formula, case, theory, remark, result
clean Cu(110) single-crystal surface, "ordered monolayer of the carboxylic acid C19H38O2 (R-COOH → RCOO* + ½ H2, R = octadecyl), 4.46 molecules per nm², 2 per cell", r²SCAN+rVV10 on rev-vdW-DF2 geometries, this kind of calculation missed its lab check; such changes were mostly too negative; a thicker slab binds a little more weakly, change in work function on coating -0.30 eV
bare Ir(111), "ordered monolayer of the phosphonic acid C18H39O3P (R-PO(OH)2 → RPO3H* + ½ H2, R = octadecyl), 4.49 molecules per nm², 2 per cell", rev-vdW-DF2, "this kind of calculation missed its lab check; such changes were mostly too negative; a proton has passed between the heads, so the equation gives their average form", change in work function on coating -2.44 eV
"rutile TiO2, clean (110) surface", "ordered monolayer of the phosphonic acid C11H25O4P (R-PO(OH)2 → RPO3H* + H*, R = 11-hydroxyundecyl, H* on a surface anion), 2.61 molecules per nm², 1 per cell", rev-vdW-DF2, this kind of calculation missed its lab check; sensitive to the slab's thickness; such changes were mostly too negative, "change in work function on coating (the step in the vacuum level, with no band bending) -0.43 eV"
clean wurtzite ZnO(10-10) slab, "ordered monolayer of the alcohol C12H26O (R-OH → RO* + H*, R = dodecyl, H* on a surface anion), 3.98 molecules per nm², 2 per cell", rev-vdW-DF2, "this kind of calculation missed its lab check; such changes were mostly too negative; protons moved, so the layer isn't quite the equation's product", "change in work function on coating (the step in the vacuum level, with no band bending) -0.99 eV"
bare monoclinic ZrO2(-111), "ordered monolayer of the alcohol C8H18O (R-OH → RO* + H*, R = octyl, H* on a surface anion), 2.25 molecules per nm², 1 per cell", r²SCAN+rVV10 on rev-vdW-DF2 geometries, this kind of calculation missed its lab check; such changes were mostly too negative, "change in work function on coating (the step in the vacuum level, with no band bending) -1.02 eV"
clean NiAl(110) surface, "ordered monolayer of the amine C6H7N (R-NH2 → RNH2*, R = phenyl), 4.33 molecules per nm², 2 per cell", BEEF-vdW on rev-vdW-DF2 geometries, this kind of calculation missed its lab check; such changes were mostly too negative, change in work function on coating -2.12 eV
bare Ni(111), "ordered monolayer of the thiol C11H24S (R-SH → RS* + ½ H2, R = undecyl), 4.81 molecules per nm², 1 per cell", BEEF-vdW on rev-vdW-DF2 geometries, this kind of calculation missed its lab check; such changes were mostly too negative, change in work function on coating -1.61 eV
bare Nb(110), "ordered monolayer of the thiol C8H18S (R-SH → RS* + ½ H2, R = octyl), 3.72 molecules per nm², 2 per cell", BEEF-vdW on rev-vdW-DF2 geometries, this kind of calculation missed its lab check; such changes were mostly too negative, change in work function on coating -1.79 eV
bare rutile GeO2(110), "ordered monolayer of the carboxylic acid C11H5F17O2 (R-COOH → RCOO* + H*, R = 1H,1H,2H,2H-perfluorodecyl, H* on a surface anion), 3.74 molecules per nm², 2 per cell", optB88-vdW on rev-vdW-DF2 geometries, this kind of calculation missed its lab check; sensitive to the slab's thickness; such changes were mostly too negative, "change in work function on coating (the step in the vacuum level, with no band bending) -0.43 eV"
bare Au(111), "ordered monolayer of the amine C18H39N (R-NH2 → RNH2*, R = octadecyl), 3.92 molecules per nm², 2 per cell", r²SCAN+rVV10 on rev-vdW-DF2 geometries, this kind of calculation missed its lab check; such changes were mostly too negative; without the herringbone reconstruction; not every molecule is bonded to the surface, change in work function on coating -2.06 eV
clean Ta(110) single-crystal surface, "ordered monolayer of the thiol C12H23F3S (R-SH → RS* + ½ H2, R = 12,12,12-trifluorododecyl), 4.35 molecules per nm², 1 per cell", BEEF-vdW on rev-vdW-DF2 geometries, this kind of calculation missed its lab check; such changes were mostly too negative, change in work function on coating -1.03 eV
"bare tetragonal SrTiO3(001), TiO2-ended", "ordered monolayer of the carboxylic acid C19H38O2 (R-COOH → RCOO* + H*, R = octadecyl, H* on a surface anion), 3.3 molecules per nm², 1 per cell", BEEF-vdW on rev-vdW-DF2 geometries, this kind of calculation missed its lab check; such changes were mostly too negative, "change in work function on coating (the step in the vacuum level, with no band bending) -0.89 eV"
(0001)-oriented alpha-quartz SiO2 substrate with 9.7 geminal surface hydroxyls per nm², "ordered monolayer of the aminosilane C10H16F9NSi (O-H* + R-SiMe2(NMe2) → O-SiMe2R* + HNMe2, R = 1H,1H,2H,2H-perfluorohexyl), 3.25 molecules per nm², 2 per cell", rev-vdW-DF2, this kind of calculation missed its lab check; such changes were mostly too negative, "change in work function on coating (the step in the vacuum level, with no band bending) 0.35 eV"
clean Rh(111) single-crystal surface, "ordered monolayer of the thiol C6H5F9S (R-SH → RS* + ½ H2, R = 1H,1H,2H,2H-perfluorohexyl), 3.22 molecules per nm², 2 per cell", rev-vdW-DF2, this kind of calculation missed its lab check; such changes were mostly too negative, change in work function on coating -0.15 eV
clean Ag(111) single-crystal surface, "ordered monolayer of the carboxylic acid C12H22O2 (R-COOH → RCOO* + ½ H2, R = undec-10-enyl), 5.56 molecules per nm², 2 per cell", r²SCAN+rVV10 on rev-vdW-DF2 geometries, this kind of calculation missed its lab check; such changes were mostly too negative, change in work function on coating 0.17 eV
clean AlN(10-10) surface, "ordered monolayer of the carboxylic acid C19H38O2 (R-COOH → RCOO* + H*, R = octadecyl, H* on a surface anion), 2.59 molecules per nm², 2 per cell", optB88-vdW on rev-vdW-DF2 geometries, this kind of calculation missed its lab check; such changes were mostly too negative, "change in work function on coating (the step in the vacuum level, with no band bending) -1.43 eV"
"hydroxylated rutile SnO2(110), with 4.7 terminal OH and 4.7 bridging OH per nm²", "ordered monolayer of the aminosilane C14H16F17NSi (O-H* + R-SiMe2(NMe2) → O-SiMe2R* + HNMe2, R = 1H,1H,2H,2H-perfluorodecyl), 2.33 molecules per nm², 1 per cell", rev-vdW-DF2, this kind of calculation missed its lab check; sensitive to the slab's thickness; such changes were mostly too negative, "change in work function on coating (the step in the vacuum level, with no band bending) 0.49 eV"